First-principles data

Formula & Symmetry & System & Method & Remark & Result \\
\hline
Li2NbNi9Cu2Sb4 & I4/mmm & - & r2SCAN & - & mass per unit volume 8.22 g/cm³; decomposition energy (negative if stable) 61 meV per atom; cohesive energy of the solid 4.07 eV/atom; electronic density of states at the Fermi level N(E_F) 0.46 per eV per atom \\
RuPt & #166 & - & r2SCAN & the magnetic order is undecided & magnetic moment 0.14 Bohr magnetons per atom \\
Be2WMoN4 & #31 & hydrogen at an interstitial site & r2SCAN & may include the filling of a band & binding energy E_b of one inserted H atom -2.48 eV \\
Sn2GeO4 & #135 & - & r2SCAN & - & volume per atom 14.7 Å^3/atom \\
Ni2Pt9CuZn3Al & #123 & - & r2SCAN & - & magnetic moment 0.00 Bohr magnetons per atom \\
Na3InV2O8 & #58 & - & r2SCAN & - & elastic shear modulus 41 GPa; modulus of elasticity 105 GPa \\
LiAl2TaW2N6 & C2221 & - & r2SCAN & - & ΔH_f -1.16 eV/atom \\
Ca3Ir4Ge13 (211) & #223 & - & r2SCAN & - & work function φ 4.10 eV \\
Na2ZnSiO4 & #7 & element: Na & r2SCAN & - & binding energy E_b of the least strongly bound sodium atom 4.58 eV; extraction voltage of the most weakly bound Na atom 4.58 V; effective volume of the most weakly bound Na atom -1.0 Å^3; change in total magnetic moment of the cell on removing one Na atom 1 Bohr magnetons; Na deintercalation onset voltage 4.58 V \\
Tb2Ge2O7 & #12 & - & an optimally tuned hybrid (PBE-based) & 4f levels left out & calculated optimally tuned hybrid-functional separation between the lowest direct gap and the fundamental gap 0.00 eV; tuned short-range exact-exchange mixing parameter 31.5 %; spread Ω of the Wannier function used in the optimal tuning 0.87 Å² \\
FeNi2Te & #38 & - & r2SCAN & the magnetic order is undecided & magnetic moment 0.82 Bohr magnetons per atom \\
CsNdTe2 & #166 & - & r2SCAN & 4f levels left out & calculated VBM–CBM gap 1.61 eV \\
Li2PbSiO4 & I-42m & - & r2SCAN & - & ΔH_f -2.33 eV/atom \\
TiFeB6 & #31 & - & r2SCAN & - & ΔH_f -0.44 eV/atom \\
Y2I2Cl & C2/m & (100) surface & r2SCAN+rVV10 & - & specific surface energy 0.17 J/m2 \\
Na2CdSiSe4 & I-4 & - & HSE06+D3 & - & calculated direct band gap 3.12 eV; bandgap calculated with spin–orbit coupling (SOC) 3.07 eV; mass per unit volume 4.04 g/cm³; decomposition energy (negative if stable) 36 meV per atom \\
WSiO5 & C2/c & - & r2SCAN+rVV10 & - & ΔH_f -2.58 eV/atom \\
ErCd2 & #191 & - & r2SCAN & - & volume per atom 23.5 Å^3/atom \\
In2As3P3 & #160 & - & r2SCAN+rVV10 & - & magnetic moment 0.00 Bohr magnetons per atom \\
Hg5Zr11N7 (0001) & #160 & - & r2SCAN & on the second side of (0001), next to Hg & final-state energy for H2O dissociation onto adjacent sites (r2SCAN) 0.44 eV \\
Co3Ni & Pmma & - & r2SCAN & - & largest atom-resolved magnetic moment 1.98 Bohr magnetons; saturation magnetization 1.67 T; magnitude of the spin polarization at the Fermi level 63 %; energetic preference for ferromagnetism over the lowest-lying alternative ordering 49 meV per magnetic atom \\
CaPb2MgTe2O12 & P-3 & (0001) surface & HSE06, with the vacuum from r2SCAN+rVV10 & - & ionization energy (HSE06) 10.16 eV; electron affinity χ calculated with HSE06 7.03 eV \\
K4Ba4Bi4HfSn3O24 & #107 & - & HSE06 & - & bandgap calculated with spin–orbit coupling (SOC) 0.81 eV \\
K2Mo3S4 & #148 & - & r2SCAN & - & magnetic moment 0.00 Bohr magnetons per atom \\